Calculated properties

rev-vdW-DF2 predicts that the reaction N2H4* → 2 NH2* on Ru(0001) precovered with 2.5 acac per nm² (1.59 nm² cell, acac: acetylacetonate) (remark: this method missed its lab check on clean surfaces' barriers; the clean surface's cell may differ in width) has an ETS(covered) − ETS(clean), both relative to the gas phase of -0.16 eV.